DFT results

Calculations on a (110) slab of LiAg (about 11 Å thick) with DFT-PBE yield a computed energy band gap of 0.00 eV.
Calculations on the LiSnSb(100) surface (space group No. 36) (6.4 Å film) with DFT-PBE yield a computed energy band gap of 0.31 eV.
Measurements on Ga0.75Al0.25As (alloy, F-43m) find a band gap of 1.81 eV (film, 300 K, direct, reflectivity). With PBE0@PBE, we obtain for ordered Ga0.75Al0.25As (space group No. 156) a computed energy band gap of 1.75 eV.
Experiment gives PbS (Fm-3m) a band gap of 0.4 eV (galena). With HSEsol, we obtain for galena (PbS) (space group No. 225) a computed energy band gap of 0.65 eV.
Calculations on the B2NP(11-20) surface (space group No. 156) (10.1 Å film) with DFT-r2SCAN yield a computed energy band gap of 0.67 eV.
With DFT-r2SCAN, we obtain for ordered Sn0.875Si0.125 (space group No. 121) a computed energy band gap of 0.00 eV.
With DFT-HSE06, we obtain for a (001) slab of SrH2 (about 14 Å thick, with Br for the outermost H) a computed energy band gap of 4.32 eV.
Measurements on bulk Al2O3 (θ, C2/m) find a band gap of 7.4 eV. With DFT-PBE, we obtain for the θ-Al2O3(001) surface (space group No. 12) (11.0 Å film) a computed energy band gap of 2.75 eV.
Calculations on KRb3Ni2O4 (space group Amm2) with DFT-HSE06 yield a computed energy band gap of 3.82 eV.
Experiment gives RbF (Fm-3m) a band gap of 10.3 eV (rock salt, mostly low-temperature values). With HSE06@PBE, we obtain for RbF (space group No. 225) a computed energy band gap of 8.11 eV.
As measured, bulk GaP (zinc blende, F-43m) has a band gap of 2.26 eV (indirect). With HSE06@PBE, we obtain for the (110) surface of zinc-blende GaP (space group F-43m) (9.6 Å film) a computed energy band gap of 1.58 eV.
Experiment gives ZrSiO4 (body-centred tetragonal, I41/amd) a band gap of 6.5 eV (approximate). With SCAN, we obtain for ZrSiO4 (space group No. 3) a computed energy band gap of 5.11 eV.
Calculations on the In2GaAlN4(11-20) surface (space group No. 156) (6.7 Å film) with HSE06@PBE yield a computed energy band gap of 1.88 eV.
With HSE06@PBE, we obtain for LaLuTa2O8 (space group No. 3) a computed energy band gap of 5.90 eV.
Calculations on GaScAlBN4 (space group No. 39) with HSEsol yield a computed energy band gap of 3.85 eV.
With HSE06@PBE, we obtain for NaLiTaNbO6 (space group No. 146) a computed energy band gap of 5.09 eV.
With DFT-PBEsol, we obtain for Li4C2PN3 (space group No. 38) a computed energy band gap of 2.10 eV.
In the lab, In2O3 (cubic, Ia-3) shows a band gap of 2.6 eV (indirect, forbidden). Calculations on In2O3 (space group No. 152) with HSE06+D3(BJ) yield a computed energy band gap of 1.71 eV.
Calculations on Li2BiNbO6 (space group No. 148) with HSE06@PBE yield a computed energy band gap of 3.19 eV.
With AM05, we obtain for NaAuSe (space group No. 194) a computed energy band gap of 0.00 eV.
Calculations on a 2D sheet of ordered Mg0.5Zn0.5Br2 (space group No. 10) (2 layers) with HSE06+D3(BJ) yield a computed energy band gap of 4.76 eV.
As measured, ZnO0.5S0.5 (alloy) has a band gap of 2.6 eV (films by pulsed laser deposition and ALD). With DFT-PBE, we obtain for Zn2SO (space group No. 123) a computed energy band gap of 0.00 eV.
Calculations on the (100) surface of Mg3H2Cl4 (space group I4/mmm) (10.9 Å film) with HSE06@PBE yield a computed energy band gap of 5.38 eV.
With DFT-PBE, we obtain for Cd4Mg4Se3Te5 (space group No. 6) a computed energy band gap of 1.14 eV.